First-principles data

orthorhombic Ge₂SiO₆ in Pnnm by HSE => Young's modulus in HSE06 425 GPa, shear modulus 171.6 GPa, bulk modulus in HSE06 272 GPa